Calculated properties

When ScFeGe (P4/nmm) is calculated with PBEsol+DMFT, the largest lasting moment of a d shell in the paramagnet is 1.155 μB and the largest instantaneous moment of a d shell is 2.027 μB.

When Hf_Fe in cubic perovskite strontium ferrate(IV) (Pm-3m) (1 in every 7 substituted) is calculated with PBEsol+DMFT, the largest lasting moment of a d shell in the paramagnet is 3.733 μB and the largest instantaneous moment of a d shell is 3.889 μB.

We ran PBEsol+DMFT on P_Cu^{0} (site 2 of 2) in MgCu2P2O8 (P1) (simulation box of 26 atoms) and found that its largest lasting moment of a d shell in the paramagnet is 0.890 μB and its largest instantaneous moment of a d shell is 0.951 μB.

When the (100) surface of K2NaNbSe4 (I-42m) (4.0 Å film) is calculated with PBEsol+DMFT, the largest lasting moment of a d shell in the paramagnet is 0.041 μB and the largest instantaneous moment of a d shell is 1.661 μB.